## TiCl4 on chlorinated monoclinic HfO2(-111) with 2.3 terminal and 6.9 bridging Cl per nm², undissociated, 0.76 molecules/nm²
r2SCAN+rVV10 results
E_def,surf: 0.00 eV
distortion energy of the adsorbate, E_dist,ads: 0.00 eV
adsorbate-surface interaction energy E_int at the adsorbed geometry: -0.38 eV
nonlocal dispersion contribution to the adsorption energy: -0.29 eV
zero-point vibrational energy difference upon adsorption: 0.01 eV
highest harmonic vibrational frequency of the adsorbate: 507 cm⁻¹